tetragonal SiS₂ (I4̄2d, no. 122) by HSE06 hybrid DFT => computed band gap Eg 4.03 eV
Na2Pt8P (Amm2) by r2SCAN meta-GGA => shear modulus G 51 GPa, E 139 GPa
AlGaSe₃ (R3m, no. 160) by HSE06 hybrid DFT => computed Eg (direct) 2.32 eV
Bi₃La₂Ba₂ (R3̄m, no. 166) by r2SCAN+rVV10 (remark: the magnetic order is undecided) => maximum magnetic moment on an individual atom 0.05 Bohr magnetons, volume magnetization μ0M 0.03 T, magnitude of the spin polarization at the Fermi level 0.00 %